Calculated properties

Crystal; Symmetry; System; Method; Remark; Result; expt.
orthorhombic tantalum tungsten selenide TaW3Se8; Imm2, #44; -; r²SCAN+D3(BJ); -; density of states within about 0.4 eV of the Fermi energy 0.255 states/eV per atom; -
monoclinic rubidium cobalt selenide RbCoSe2; C2/c, #15; -; SevenNet-0 (machine-learned potential); -; "polycrystalline shear modulus in the Voigt-Reuss-Hill approximation 6.11 GPa; E_Hill 15.58 GPa; highest zone-center phonon frequency of the computed cell 258.9 cm⁻¹; ν_VRH 0.276; vL (polycrystal) 2.187 km s⁻¹; S-wave velocity of the polycrystalline material 1.216 km s⁻¹"; -
trigonal intermetallic CoCu2; P-3m1, #164; -3% biaxial strain in the (0001) plane; mBEEF; -; calculated energy band gap 0.00 eV; -
B2PN; Amm2; -; HSE06; -; calculated energy band gap 0.97 eV; -
monoclinic SiMnSe4; C2/m, #12; +0.5% biaxial strain in the (100) plane; r²SCAN+rVV10; -; net magnetization 0.49 μB/atom; -
tetragonal zinc gallium aluminum sulfide ZnGaAlS4; I-4, #82; at 0.5 GPa; LDA; -; hole eff. mass (directional harmonic avg.) 0.463 m_e; -
monoclinic tin tantalum oxide Sn2Ta2O7; C2/m, #12; +2% biaxial strain in the (001) plane; LDA; -; calculated min. direct gap 2.060 eV; -
cubic intermetallic IrRhZnGa; F-43m, #216; -; r2SCAN; -; "density of states within about 0.2 eV of the Fermi energy 0.240 states/eV per atom; average band velocity magnitude at EF 9.385 10⁵ m/s; polycrystalline shear modulus in the Voigt-Reuss-Hill approximation 97.89 GPa; E_Hill 256.3 GPa; single-crystal elastic constant C11 335.6 GPa; single-crystal elastic constant C12 168.2 GPa"; -
orthorhombic intermetallic FeCo2Pt5; Cmmm, #65; -; r2SCAN; -; "density of states within about 0.4 eV of the Fermi energy 0.698 states/eV per atom; spin polarization around the Fermi energy -38.93 %; largest atomic spin magnetic moment 3.418 μ_B"; -
tetragonal Ca2Sr2Sb2Se; I4/mmm, #139; on the lattice of Ba2Ca2Sb2Se; LDA; -; calculated min. direct gap 0.788 eV; -
B2 GaCo; -; at 15 GPa; r2SCAN; -; "a-axis lattice constant 2.784 Å; ρ_calc 9.900 g cm⁻³; mean nearest-neighbor separation 2.411 Å; shortest Ga–X distance (X in the first shell) 2.411 Å; distance from Ga to its farthest first-shell neighbor 2.411 Å; volumetric strain -6.204 %"; GaCo (CsCl type, Pm-3m) at ambient pressure: a = 2.88 Å
monoclinic As2SO2; C2, #5; +3% biaxial strain in the (001) plane; rev-vdW-DF2; -; "hole eff. mass (directional harmonic avg.) 1.016 m_e; E_strain 6.739 meV per atom; average in-plane stress (tensile positive) 1.915 GPa"; -
trigonal Hg2Cd2STe3; P3m1, #156; +0.5% biaxial strain in the (0001) plane; rMS-RPBEl; -; "E_strain 0.249 meV per atom; average in-plane stress (tensile positive) 0.335 GPa"; -
PbGe9; I-4m2; -; vdW-DF-cx; -; density of states within about 0.2 eV of the Fermi energy 0.068 states/eV per atom; -
MnSn2O2Cl2; C2/m; spins parallel; HSE06; -; largest atomic spin magnetic moment 4.548 μ_B; -
orthorhombic niobium tungsten rhenium sulfide Nb2WReS8; Pmm2, #25; Pmm2 order with 57% unlike pairs; SG4; -; density of states within about 0.4 eV of the Fermi energy 0.277 states/eV per atom; -
VNiAs; Pnma; +3% uniaxial strain along [100]; LDA; -; density of states within about 0.4 eV of the Fermi energy 0.722 states/eV per atom; -
triclinic AsPTe2S4; P1, #1; -; PBEsol; -; "a-axis lattice constant 4.760 Å; unit-cell parameter b 5.889 Å; cell parameter along the c axis 8.526 Å; ρ_calc 3.619 g cm⁻³; mean nearest-neighbor separation 2.242 Å"; -
orthorhombic intermetallic Cr2WCo5; Cmmm, #65; -; PBEsol; -; bulk modulus K 288 GPa; -
YRu; Pm-3m; -2.25% uniaxial strain along [111]; SevenNet-l3i5 (machine-learned potential); -; mean atomic volume 19.8 Å^3/atom; -
hexagonal intermetallic Hf3IrPdIn3; P-6, #174; -2% biaxial strain in the (11-20) plane; r2SCAN; -; calculated energy band gap 0.00 eV; -
triclinic C30H32N2O2; P-1, #2; at 3 GPa; HSE06+D3(BJ); doubtful: the cell isn't fully relaxed; calculated min. direct gap 1.506 eV; -
monoclinic C28H10F8Se4; P21/c, #14; on the lattice of C28H10F8S4; rVV10; doubtful; hole eff. mass (directional harmonic avg.) 1.429 m_e; -
D03 GaMn3; -; at 6 GPa; LDA; -; mean atomic volume 10.8 Å^3/atom; -